Ga2TeSe (P3m1), neutral Ga vacancy (site 1 of 8), 48-atom cell, from the pure elements
functional: PET-OMat-S+D3(BJ) (machine-learned potential)
E_f: 2.56 eV

Ge (R3̄m), neutral vacancy (V_Ge), in-plane strain: +1.6% biaxial, plane: (111), cell size: 32 atoms, μi = μi(pure element)
functional: GFN1-xTB (tight binding)
E_f: 1.20 eV
measured: Ge (Fd-3m): vacancy formation energy = 192.9 kJ/mol

Sr₂FeH₆ (Fm3̄m), neutral H monovacancy (V_H), vs. pure elements, 36 atoms/cell
functional: r2SCAN
E_f: 1.61 eV

Rb₄TiSe₄ (P4̄3m), neutral Rb self-interstitial (Rbᵢ), vs. pure elements, 36 atoms/cell
functional: PBEsol
E_f: 0.87 eV

Ag (C2/m), neutral vacancy (V_Ag) (site 1 of 2), vs. pure elements, 27 atoms/cell
functional: LDA
remark: doubtful: it includes the strain energy of another functional's geometry
E_f: 1.23 eV

Hf₂Si₂PI (P4mm), neutral Si monovacancy (V_Si), vs. pure elements, 24 atoms/cell
functional: PET-OMat-S (machine-learned potential)
E_f: 2.06 eV

In₄GaAlSb₆ (Pm), neutral Sb monovacancy (V_Sb) (next to 1 Al, 1 Ga and 2 In), vs. pure elements, 24 atoms/cell
functional: PW91
remark: doubtful: it includes the strain energy of another functional's geometry
E_f: 2.18 eV

SnGeSi (P3m1), neutral Ge monovacancy (V_Ge) (next to 3 Ge and 1 Si), vs. pure elements, 36 atoms/cell
functional: PBE
E_f: 2.45 eV

NbW2Mo2 (I4mm), neutral Nb vacancy, 25-atom cell, from the pure elements
functional: PBE
E_f: 4.39 eV

LiYAlSi2 (Imm2), neutral Li vacancy, 35-atom cell, from the pure elements
functional: PBE
E_f: 1.61 eV

GaAlPN (Pmm2), neutral Ga-on-Al antisite, 32-atom cell, from the pure elements
functional: r2SCAN
remark: doubtful: it includes the strain energy of another functional's geometry
E_f: 1.14 eV

CuPt-ordered In2PAs (R3m), neutral P interstitial, 28-atom cell, from the pure elements
functional: PBE+D4
remark: doubtful: it includes the strain energy of another functional's geometry
E_f: 2.66 eV

Ti₃Ag (P6₃/mmc), neutral N interstitial (Nᵢ), 24-site supercell, μ_Ag at the Ag-rich limit
functional: PET-MAD-S 1.6 (machine-learned potential)
E_f: -4.49 eV

Ca₂ZnN₂ (I4/mmm), neutral N monovacancy (V_N), vs. pure elements, 25 atoms/cell
functional: PBE
remark: doubtful: it includes the strain energy of another functional's geometry
E_f: 1.90 eV

gray Se, neutral H interstitial (Hᵢ), in-plane strain: +3% biaxial, plane: (0001), cell size: 27 atoms, μi = μi(pure element)
functional: r²SCAN+D3(BJ)-ATM
remark: doubtful: it includes the strain energy of another functional's geometry
E_f: 0.91 eV

half-Heusler ScPtSb (F4̄3m), neutral Sc monovacancy (V_Sc), vs. pure elements, 24 atoms/cell
functional: PBE
remark: doubtful
E_f: 3.67 eV

In3Ga4P5As2 (Cm), neutral P vacancy (site 3 of 5), 28-atom cell, from the pure elements
functional: PBE
E_f: 2.46 eV

W₃MoS₃Se₅ (P3m1), neutral Se monovacancy (V_Se) (site 5 of 5), vs. pure elements, 36 atoms/cell
functional: SevenNet-0+D3(BJ) (machine-learned potential)
E_f: 3.28 eV

Heusler LiPd₂Ge (Fm3̄m), neutral antisite Ge on the Pd sublattice (Ge_Pd), vs. pure elements, 32 atoms/cell
functional: PBEsol
E_f: 1.29 eV

SrAl₄ (I4/mmm), neutral N interstitial (Nᵢ), 25-site supercell, μ_Sr at the Sr-rich limit
functional: LAK
remark: doubtful: it includes the strain energy of another functional's geometry
E_f: -0.88 eV

Au (Fm3̄m), neutral C interstitial (Cᵢ), vs. pure elements, 27 atoms/cell
functional: PET-OMat-S (machine-learned potential)
E_f: 3.97 eV

rhombohedral graphite (C), neutral vacancy (V_C), in-plane strain: -0.75% biaxial, plane: (0001), cell size: 32 atoms, μi = μi(pure element)
functional: r²SCAN+rVV10
remark: doubtful: it includes the strain energy of another functional's geometry
E_f: 8.24 eV
measured: C (graphite, P63/mmc): vacancy formation energy = 7 eV

NbV₃O₈ (Cmmm), neutral O monovacancy (v_O) (site 3 of 3), vs. pure elements, 24 atoms/cell
functional: r2SCAN
remark: doubtful
E_f: 3.77 eV

Mg₂Zn₃S₅ (Cm), neutral antisite Mg on the Zn sublattice (Mg_Zn) (site 3 of 3), vs. pure elements, 30 atoms/cell
functional: r2SCAN
E_f: -1.33 eV

SbTe₂I (Pmma), neutral Sb monovacancy (V_Sb), vs. pure elements, 32 atoms/cell
functional: vdW-DF-C09
remark: doubtful: it includes the strain energy of another functional's geometry
E_f: 1.09 eV

RuNbO4 (Cmmm), neutral O vacancy (next to 1 Nb and 2 Ru), 24-atom cell, from the pure elements
functional: PBEsol
E_f: 4.01 eV

MgV₂O₆ (C2/m), neutral O monovacancy (v_O) (5-fold site), vs. pure elements, 27 atoms/cell
functional: PBEsol
remark: doubtful: it includes the strain energy of another functional's geometry
E_f: 4.74 eV

Ge₇Si (Cmm2), neutral Ge monovacancy (V_Ge) (site 4 of 5), 32-site supercell, μ_Ge at the Ge-rich limit
functional: optB88-vdW
remark: doubtful: it includes the strain energy of another functional's geometry
E_f: 1.52 eV

Sn₄SSe₇, neutral antisite S on the Se sublattice (S_Se) (site 4 of 7) in a sheet, vs. pure elements, 36 atoms/cell
functional: MACE-MPA-0 (machine-learned potential)
E_f: -0.02 eV

MoW₃S₈ (Imm2), neutral W monovacancy (V_W) (site 1 of 2), vs. pure elements, 24 atoms/cell
functional: r²SCAN+D3(BJ)-ATM
remark: doubtful: it includes the strain energy of another functional's geometry
E_f: 6.84 eV

GeSi5N8 (I-4), neutral Si vacancy (site 2 of 2), 28-atom cell, from the pure elements
functional: PBE+D3
remark: doubtful: it includes the strain energy of another functional's geometry
E_f: 9.88 eV

SrN₂ (I4/mmm), neutral H interstitial (Hᵢ), 24-site supercell, μ_N at the N-rich limit
functional: PBE
E_f: 0.76 eV